Calculated properties

Q: What does r2SCAN give for Cu7S3Cl4 (Cm, no. 8)?
A: The volumetric mass density is 4.33 g/cc, the energy above the convex hull of competing phases is 5 meV atom⁻¹, the cohesive energy Ec is 3.43 eV per atom and the density of states at the Fermi energy is 0.48 per eV per atom.

Q: What does r2SCAN give for AlInCs2Se4 (C2/c, no. 15)?
A: The volumetric mass density is 4.39 g/cc, the energy above the convex hull of competing phases is 5 meV atom⁻¹ and the cohesive energy Ec is 3.46 eV per atom.

Task: estimate the r2SCAN result for TmNaF4 (P3, no. 143).
Answer: volumetric mass density 6.46 g/cc and energy above the convex hull of competing phases -41 meV atom⁻¹

Task: estimate the r2SCAN result for ordered Ga0.5Al0.5I2 (C2/c, no. 15).
Answer: volumetric mass density 3.93 g/cc and cohesive energy Ec 2.51 eV per atom

Q: What does r2SCAN give for Mo4K3O12 (Im-3m, no. 229)?
A: The volumetric mass density is 4.91 g/cc, the energy above the convex hull of competing phases is 26 meV atom⁻¹, the cohesive energy Ec is 5.31 eV per atom and the density of states at the Fermi energy is 0.19 per eV per atom.

Task: estimate the r2SCAN result for Mg2Ca (I4/mmm, no. 139).
Answer: volumetric mass density 1.75 g/cc, cohesive energy Ec 1.89 eV per atom and density of states at the Fermi energy 0.471 per eV per atom

Q: What does r2SCAN give for Au4W2Ta3Mg3 (P4/mmm, no. 123)?
A: The volumetric mass density is 14.08 g/cc, the energy above the convex hull of competing phases is 48 meV atom⁻¹, the cohesive energy Ec is 5.21 eV per atom and the density of states at the Fermi energy is 0.47 per eV per atom.

Task: estimate the r2SCAN+U result for VPtO4 (P-421m, no. 113).
Answer: volumetric mass density 8.29 g/cc and energy above the convex hull of competing phases -7 meV atom⁻¹